Computed values

crystal & space group & case & functional & net spin moment of the cell [μB] & largest spin moment on one atom [μB] \\
\hline
Cs3Li3As2 & R-3m & neutral Cs vacancy (18-fold site), 32-atom cell & r2SCAN & 0.999 & 0.055 \\